First-principles data

[PBE0@PBE] CaF2, (010) film, about 8 Å thick, with Br for the outermost F: ionization potential = 7.19 eV
[HSE06@PBE] (0 1 0)-oriented HfSnO4 surface (space group Cmmm), 13.6-Å-thick slab: calculated smallest direct gap = 3.721 eV
[DFT (PBE)] NiB (nickel monoboride), thin film exposing the (001) face, thickness ≈ 9 Å, C substituted for the outermost B: density of states within about 0.2 eV of the Fermi level = 0.544 states/eV per atom
[r2SCAN+D3(BJ)] Hf2TiS3Se3 (space group Cm), 2D sheet, 1 ML: electron affinity = 5.42 eV
[PET-OMat-S (machine-learned potential)] Ta3NbSi4C8 (space group I-4m2): volume = 12.4 Å³/atom
[DFT (LDA)] MoSeTe, Br substituting for Te (site 1 of 2) in a sheet, 8.33% Br (remark: doubtful): work function = 4.98 eV
[DFT (r2SCAN)] ordered Cd0.6Hg0.4S0.4Te0.6 (space group Cm) (remark: doubtful: it includes the strain energy of another functional's geometry): formation energy = -0.43 eV/atom
[HSE06@PBE] InGa2As3 (space group Cmc21): calculated band gap = 0.87 eV
[DFT (PBEsol)] Na2LiSb (space group P63mc): bulk modulus = 20 GPa
[DFT (PBE)] galena (lead sulphide), (1 1 0) slab, 4.2-Å-thick slab: electron affinity = 3.04 eV [expt.: PbS (Fm-3m): electron affinity = 4.6 eV (300 K)]
[revTPSS] GeHf2O6 (space group C222), nitrogen atom occupying an oxygen lattice site (N_O) (next to 2 Hf), doped with 16.7% nitrogen: net spin moment of the cell = 1 μB, largest spin moment on one atom = 0.541 μB
[DFT (PBEsol)] ordered Sn0.8Ge0.2Se0.2Te0.8 (space group Cm), lithium atom occupying a tin lattice site (Li_Sn) (site 1 of 4), doped with 8.33% lithium: calculated gap between filled and empty levels = 0.000 eV
[SevenNet-l3i5 (machine-learned potential)] MoN (molybdenum mononitride) (space group P63/mmc), (11-20) slab, 5.7-Å-thick slab: surface energy = 2.02 J/m2
[DFT (PBE)] ordered Sn0.5Si0.5O2 (space group I-4), fluorine atom occupying an oxygen lattice site (F_O), doped with 12.5% fluorine (remark: doubtful): net spin moment of the cell = 0.000 μB, largest spin moment on one atom = 0.000 μB
[DFT (PBE)] RuNiGeSi (space group P21/m): calculated band gap = 0.00 eV
[HSE06@PBE] InAl3Sb4 (space group Pmm2), neutral In-on-Al antisite (site 2 of 2), 32-atom cell: calculated widest gap near the Fermi level = 1.427 eV, calculated gap between filled and empty levels = 1.427 eV